DFT results

crystal  case  theory  remark  result
α-cristobalite SiO₂(101) with a single-silanol density of 4.9 nm⁻²  band of the umbrella of CH3 bonded to Si (3 modes per cell) at the reacting site before the step O-SiMe3* + SiH2(NEt2)2 → O-SiH2(NEt2)* + SiMe3(NEt2) (earlier: SiMe3(NMe2) binds at O-H and loses NMe2 as HNMe2), 1.6 nm² surface cell  rev-vdW-DF2  such values missed their lab check in r2SCAN+rVV10  harmonic freq. (intensity-weighted avg.) 1243 1/cm
Ir(111), with a quarter layer of O in fcc hollows (2×2)  band of the Ru-O stretch of O bonded to two Ir and Ru (one mode per cell) at the reacting site after the step RuCp2 → Ru(C5H5)* + C5H5*, 1.0 nm² cell  PBEsol  such values missed their lab check in r2SCAN+rVV10; the product may have lower forms  ν̃_harm 501 1/cm
H abstraction from HCOOH* to give HCOO* and H* on Mo(321) bearing 1.2 PhEt per nm²  1.67 nm² cell, PhEt: ethylbenzene  harmonic transition-state theory on RPBE//rev-vdW-DF2  any barrier to entering the layer is left out  log10 of the reactive sticking coefficient at 300 °C, neglecting site blocking by the layer -0.5
silicon (100)-(2×1) with a single chlorine on each dimer atom  etch step (*Si)SiCl3 + Br(g) → *Si• + SiBrCl3(g) (Br• breaking the last Si-Si back bond; once the site has reacted with 2 Cl2), 1.18 nm² supercell  transition-state theory on HSE06-D3(BJ)//r²SCAN+rVV10 with a ωB97M-V cluster correction  r2SCAN+rVV10 missed its lab check on barriers; a lower path may exist; includes the strain of a crowded layer; semilocal DFT tends to lower or remove radicals' barriers  log10 of the first-order rate constant in s⁻¹ for reaction of the adsorbed reactant at 25 °C -1.1; log10 of the first-order rate constant in s⁻¹ for reaction of the adsorbed reactant at 250 °C 4.8